crystal  space group  system  method  remark  result
Ag  Fm-3m  interstitial N at the 1/2⟨110⟩ edge dislocation, Burgers vector 1/2⟨110⟩, line along ⟨112⟩, glide plane (111), one defect per 9.9 Å of line  r2SCAN on PBEsol geometries  this method missed its lab check  defect–dislocation binding energy, positive for attraction 0.32 eV
the second transition state in the aqueous oxidation of the Si-Si bond of Si(OH)3-SiH(SiH3)2 (a cluster model of silicon) by HO2⁻  -  3 further explicit waters, etchant at 1 mol/L, multistep oxidation; at this point: Si-O forms, Si-Si breaks, O-O breaks and H transfer  ωB97M-V/SMD//B3LYP-D4  -  Si–Si(leaving group) Wiberg bond index 0.56; central Si atomic charge (IAO) 1.67 e; IAO atomic charge on the departing Si atom -0.10 e
hydroxylated bixbyite Y2O3(111), with 3.1 bridging OH per nm²  -  surface Y atom (bonded to 6 O, and to Cl of the adsorbate; 1.5 Å below the adsorbate-free surface's top heavy atom; one of 4 alike) beside reacted HfCl4 (split into Cl3Hf (on O and Y) and Cl (on Y)), coverage 0.52 per nm²  PBEsol ΔSCF on r2SCAN+rVV10 geometries  its lab check passed, but had no case like this; other products may be lower; less sure for a transition metal in a compound  ΔBE(Y 3d5/2) vs. the substrate peak 0.40 eV
Sc(MeCp)3 adsorbed on Sc/Si-terminated ScSi(010) (axes c < a < b)  -  -  r2SCAN+rVV10//rev-vdW-DF2  the same calculation in rev-vdW-DF2 missed its lab check; an adsorbed state has a lower form, perhaps behind a barrier  adsorption energy ΔE_ads (exothermic negative) -2.04 eV; formation energy, ΔE_form, using solid Sc, CH4 gas and H2 gas as references 16.38 eV
the aqueous cleavage of the Si-Ge bond of SiH2(GeH3)-GeH3 (a cluster model of SiGe) by HF  -  1 further explicit water, etchant at 1 mol/L, associative path  DLPNO-CCSD(T)/CBS//B3LYP-D4 plus ωB97M-V/SMD solvation  this method missed its lab check; ωB97M-V's barriers for Ge and SiGe are far above those from measured etch rates  free energy of activation ΔG_act (25 °C, max. rise from reactants or any prior minimum) 145.7 kJ/mol; log10 of the per-bond transition state theory rate in s⁻¹ at 25 °C in 1 M etchant -12.7
the gas-phase ligand exchange Hf(CH3)F3 + Al(CH3)3 → Hf(CH3)2F2 + Al(CH3)2F  -  -  collision-limit rate theory on CCSD(T)//ωB97X-D3(BJ)  not checked against measurements; no saddle was found, and the real rate may be far lower; the pair may be trapped as a complex  log10 of an upper limit on the rate constant (cm³ molecule⁻¹ s⁻¹) at 100 °C in the high-pressure limit -11.6; log10 of an upper limit on the rate constant (cm³ molecule⁻¹ s⁻¹) at 200 °C in the high-pressure limit -10.9; log10 of an upper limit on the rate constant (cm³ molecule⁻¹ s⁻¹) at 300 °C in the high-pressure limit -10.5; log10 of an upper limit on the rate constant (cm³ molecule⁻¹ s⁻¹) at 400 °C in the high-pressure limit -10.2
amorphous In-Ga-Zn oxide (In:Ga:Zn = 4:2:3)  -  metal atom (of those within 4 Å) whose 1s level changes most at interstitial H (charge +1)  LAK ΔSCF on r2SCAN geometries  not checked against measurements; a learned potential made the glass; without the cell's charged background, about 0.2 eV higher per unit of positive charge; some sites aren't minima in HSE06; some sites include a lasting rearrangement of the glass  In 3d BE shift vs. the defect-free film's In mean (average of 10 In sites) 0.15 eV; lower end of the range of In 3d binding-energy shifts ΔEb at 10 In sites (zero at the In mean of the film without defects) -0.43 eV; shift in In 3d core-electron binding energy (ΔCEBE) from the In average of the film without defects, maximum of 10 indium sites 0.39 eV; mean In 3d core-level binding-energy shift over the 6 sites bonded to 5 O (relative to the In mean in the defect-free film) 0.16 eV
amorphous gallium zinc oxide with an atomic Ga:Zn ratio of 1:1  -  O atom (of a hydroxyl; neighbours Ga at 1.87 Å (which has 4 O), Zn at 2.10 Å (4 O); H at 0.961 Å; 0.96 Å from the defect) at interstitial H (charge -1; as a hydroxyl; nearest metals Ga at 2.4 Å, Ga at 2.6 Å, Zn at 2.7 Å, Ga at 2.8 Å and Ga at 2.8 Å)  r2SCAN ΔSCF  a learned potential made the glass; metals trap two of the electrons; without the cell's charged background, about 0.2 eV higher per unit of positive charge  O 1s binding energy relative to the average for oxygen in the defect-free film 1.40 eV
gallium mononitride (GaN)  -  P-Fe pair (P_N–Fe_Ga), charge -1, Cs symmetry, local vibrational mode: the 2nd highest of 3, in a phonon gap  HSE06 at r2SCAN's lattice  its lab check passed, but had no case like this  ν_harm 468 cm-1
hafnon (hafnium(IV) silicate)  -  Si-site Gd  DD-RSH-CAM  this method missed its lab check; 4f levels left out  ε(+2/+1) − Ev 2.29 eV; Ec − ε(+2/+1) 6.61 eV
germanium (111), monolayer hydrogen-terminated (one H per top Ge atom), after 7.2 H per nm² are replaced by fluorine  -  reaction H(surface) + HF(g) → F(surface) + H2(g), 1.25 nm² surface cell  rev-vdW-DF2//r2SCAN+rVV10  r2SCAN+rVV10 missed its lab check on metals  average reaction energy from zero to this coverage -0.28 eV; mean energy change of the reaction on going from 4.8 nm⁻² to this coverage -0.15 eV
amorphous indium gallium zinc oxide with an atomic ratio of In:Ga:Zn = 1:1:2  -  O atom (bonded to 2 In and 2 Zn at 1.95 to 2.45 Å), quenched sample no. 7, free of defects  HSE06 on r2SCAN geometries  such values missed their lab check; a learned potential made the glass  C_Q(¹⁷O) -2.62 MHz
the reaction Si2Cl6* → 2 SiCl3* on Si-terminated NbSi2(10-12) precovered with 3.3 N(CH3)2 per nm²  -  1.53 nm² cell  r2SCAN+rVV10//rev-vdW-DF2  the same calculation in rev-vdW-DF2 missed its lab check on clean surfaces' barriers; an adsorbed state may be short-lived; the surface itself rearranges; the layer rearranges into a higher form than its reference, and a lower one may exist; the search may have missed a lower arrangement of the layer; a lower path, on which other bonds change too, may exist; only an estimate, as no saddle converged  barrier height from the adsorbed reactant to the transition state 1.91 eV
the reaction H2* → 2 H* on Al-terminated Ni2Al3(10-11)  -  -  harmonic transition-state theory on rev-vdW-DF2  this method missed its lab check on barriers  base-10 logarithm of the forward reaction rate constant in s⁻¹ at 200 °C 8.2; base-10 logarithm of the forward reaction rate constant in s⁻¹ at 300 °C 8.4; base-10 logarithm of the forward reaction rate constant in s⁻¹ at 400 °C 8.6; log10 of the reverse reaction rate per site in s⁻¹ at unit coverages and 300 °C 4.2; reactive sticking coefficient at 300 °C (log10) -3.0
bare tetragonal SrTiO3(001), TiO2-ended  -  ordered monolayer of the thiol C10H5F17S (R-SH → RS* + H*, R = 1H,1H,2H,2H-perfluorodecyl, H* on a surface anion), 1.65 molecules/nm², 1 per cell  rev-vdW-DF2  not checked against measurements  SAM formation energy per molecule vs the unfunctionalized surface and gas-phase precursor (negative if exothermic) -2.10 eV; reaction energy per unit area relative to the uncoated surface and gas-phase molecules (negative = favorable) -3.5 eV/nm²
elementary step *CH3CH(CH3)OH → *CH3CH(CH2)OH + *H on Rh(111) in the presence of 1.9 adsorbed MeCp per nm²  -  surface cell area 1.57 nm²  rev-vdW-DF2  this method missed its lab check on clean surfaces' barriers; any barrier to entering the layer is left out  transition-state level on the energy profile, with the gas-phase reactant as zero 0.03 eV
P-4m2 GaAlAs2 with 6.8×10²⁰ C atoms/cm³ occupying 3.12% of the As positions  -  ordered alloy, neutral dopants in a periodic supercell, undoped r2SCAN lattice parameters, without SOC  TASK on r2SCAN geometries  not checked against measurements  position of the Γ conduction-band minimum relative to Ec before doping 0.160 eV; change in Γ-valley energy upon doping, measured from the conduction band edge -0.065 eV; conduction valley energy at k = 0.94·M (from Γ) relative to the CBM in the undoped host 0.352 eV; doping-induced change in the energy of the electron valley at 0.94 along the Γ→M line above the conduction band edge 0.029 eV
wolfram (W)  Im-3m, cubic  zirconium atoms randomly occupying tungsten lattice sites, 6.0 defects per 100 lattice sites  LDA on PBEsol geometries  -  density of states at the Fermi level 0.40 states/(eV atom)
clean Co(0001)  -  Cl atom (in Cl4W; bonded to W, and to Co of the surface; one of 2 alike) of reacted WCl6 (split into Cl4W (on Co) and 2 × Cl (on Co)), surface coverage 1.19 nm⁻²  RPBE ΔSCF on r2SCAN+rVV10 geometries  not checked against measurements; other products may be lower  Cl 2p3/2 binding energy shift relative to Cl bonded to W in gas-phase WCl6 (work function of the adsorbate-free surface added) -2.22 eV
niobium(III) nitride (NbN)  P-6m2, hexagonal  solute Zn atoms, rich limits from the elemental reference phases or the onset of spontaneous vacancy formation, neglecting secondary compound phases  optB86b-vdW on r2SCAN geometries  not checked against measurements  equilibrium interstitial diffusion activation energy Q in the Nb-rich limit, measured from its lowest-energy site 7.35 eV; equilibrium interstitial diffusion activation energy Q in the N-rich limit, measured from its lowest-energy site 10.02 eV
baddeleyite-type hafnium(IV) oxide  -  Cu-In pair (Cu_i–In_Hf), charge state +2  DFT-r2SCAN  -  mean QTAIM charge q(O) of 2 atoms 1.6 Å from the centre of the defect -1.15 e; Bader atomic charge at a single O site (distance to defect centre: 2.1 Å) -1.34 e; Bader atomic charge at a single O site (distance to defect centre: 2.4 Å) -1.34 e; Bader charge on a single O atom at 2.7 Å from the defect centre, the lower of 2 distinct values there -1.29 e; Bader charge on a single O atom at 2.7 Å from the defect centre, the higher of 2 distinct values there -1.17 e; Bader atomic charge at a single O site (distance to defect centre: 2.8 Å) -1.18 e
In vacancy near the In-terminated InAs(001)/HfO2 interface  -  6.7 Å into the InAs from interface 2, the lower cation-terminated (001) face of InAs against HfO2, at a site bonded to 4 As  DFT-HSE06  one site in one model; the defect moves or rebonds away from this site  total spin magnetisation in charge state +1 0.00 Bohr magnetons; shortest distance between As atoms on opposite sides of the vacancy, charge state +1 2.48 Å
cubic SrTiO3 (Pm-3m) with Cl on 2.08% of the O sites (1.0×10²¹ cm⁻³)  -  periodic array of neutral dopants, at the undoped r2SCAN lattice, no spin-orbit coupling  HSE06 on r2SCAN geometries  not checked against measurements; forms that distort the whole host were lower  shift of the valence band maximum on doping, referenced to the host atomic cores -0.054 eV; spectral weight retained by the valence band edge 96 %; Cl share of the VB edge 1.4 %; ΔE_CBM (doped minus undoped, host cores aligned) 0.023 eV; fraction of spectral weight preserved at the conduction band edge 96 %; chlorine character of the conduction band edge 0.2 %
N2 adsorbed on Al/Cu-terminated θ-CuAl2(101)  -  -  r2SCAN+rVV10//rev-vdW-DF2  the same calculation in rev-vdW-DF2 missed its lab check on binding energies  harmonic Gibbs free energy of adsorption at 10 Pa and 200 °C 0.77 eV; harmonic Gibbs free energy of adsorption at 10 Pa and 300 °C 0.94 eV; harmonic Gibbs free energy of adsorption at 10 Pa and 400 °C 1.10 eV
amorphous In-Ga oxide (In:Ga = 1:2)  -  In atom (bonded to 6 O; 2.82 Å from the defect) at interstitial H (charge -1; as H on metal; nearest metals Ga at 1.6 Å, Ga at 2.2 Å, Ga at 2.6 Å, In at 2.8 Å and Ga at 3.1 Å)  LAK on r2SCAN geometries  such values missed their lab check, which had only other elements; a learned potential made the glass; usually not the lowest form at this charge  quadrupole coupling constant C_Q of ¹¹⁵In 135 MHz
AuAl2  Fm-3m  Pt on Al's site  DFT-r2SCAN  not checked against measurements  defect formation energy of dissolved Pt, chemical potentials fixed by bulk Pt and bulk Al 0.65 eV
saturated GaAs(110) with one Ga–OH bond per topmost Ga and one As–H bond per topmost As  -  band of the bend of OH bonded to Ga (the lower in wavenumber of 2 such; 2 modes per cell) at the reacting site after the step O-H* + MoO2Cl2 → O-MoO2Cl* + HCl, cell area 1.4 nm²  rev-vdW-DF2  the product may have lower forms  intensity-weighted mean harmonic frequency 841 cm-1
reaction Ni(acac)2* → Ni(acac)* + acac* on Ni/Si-terminated NiSi(111) precovered with 3.9 CH3 per nm²  -  1.54 nm² cell, acac: acetylacetonate  harmonic transition-state theory on optB88-vdW//rev-vdW-DF2  the same calculation in rev-vdW-DF2 missed its lab check on clean surfaces' barriers; the path may rise further; a lower path may have been missed; any barrier to entering the layer is left out; only an estimate, as no saddle converged; may be too fast, as any rise to the separated fragments isn't counted; DFT didn't follow the whole path  log10 of the reactive sticking coefficient at 300 °C, neglecting site blocking by the layer 0.0
decomposition of adsorbed Ir(acac)3 to adsorbed Ir(acac)2 and adsorbed acetylacetonate on the iridium (111) surface precovered with 23.0 boron atoms per square nanometer  -  1.61 nm² cell, acac: acetylacetonate  harmonic transition-state theory on r2SCAN+rVV10//rev-vdW-DF2  the same calculation in rev-vdW-DF2 missed its lab check on clean surfaces' barriers; the layer has a lower arrangement that the search missed; the search may have missed a lower arrangement of the layer; the path may rise further; only an estimate, as no saddle converged; may be too fast, as any rise to the separated fragments isn't counted  base-10 logarithm of the forward reaction rate constant in s⁻¹ at 200 °C -5.5; base-10 logarithm of the forward reaction rate constant in s⁻¹ at 300 °C -2.4; base-10 logarithm of the forward reaction rate constant in s⁻¹ at 400 °C -0.2; reactive sticking coefficient at 300 °C (log10) -3.5
HfZrO4  Pc  Al on Hf's site next to N on O's site, polar orthorhombic phase, Hf and Zr in alternate (001) planes, charge -1, spin 1/2, on the O site with 2 Hf and 1 Zr at a mean 2.11 Å, about C1 symmetry, nucleus: O with 2 Hf at 2.02 to 2.16 Å and 1 Zr at 2.16 Å, 2.69 Å from the atom with the most spin  DFT-HSE06  this charge is never the stable one  principal component of A(¹⁷O) with the smallest absolute value -7.92 MHz; principal component of A(¹⁷O) with the second-largest magnitude -8.01 MHz; ¹⁷O HFC principal value Aii (greatest in magnitude) -29.6 MHz; core-polarization contribution to the ¹⁷O isotropic hyperfine coupling constant 5.82 MHz
(CH3)3CNH on Al-terminated Al3Ta(110) with 17.2 preadsorbed Al atoms per nm²  -  surface cell area 1.4 nm²  rev-vdW-DF2  -  d(N_ads–Al_surf), shortest 1.99 Å; length of the C–C bond in the adsorbed state 1.53 Å; intra-adsorbate C–N bond length 1.52 Å
aqueous conversion of [Cu(HO2)(H2O2)(O2)(H2O)] (square planar, triplet, ligand bound by 2 O and 1 OH, protonated at O ×2 and coordinated O) to [Cu(HO2)(H2O2)(O2)(H2O)] (square pyramidal, triplet, ligand bound by 3 O and 1 OH, protonated at O ×2 and coordinated O)  -  ligand, in any protonation state: peroxide  PBE0-D3(BJ)/SMD//B3LYP-D4 with no outer waters  not checked against measurements; a ligand is largely a radical, so the oxidation state is only formal  standard ΔG at 25 °C -7.4 kJ/mol